Simulation summary

HSE run on As₂H₃K₃Na₃Sb (R3, no. 146) (remark: doubtful: it includes the strain energy of another functional's geometry) finished: formation energy referenced to the P3m1 phases of KNaSbH and KNaAsH = 2.764 meV atom⁻¹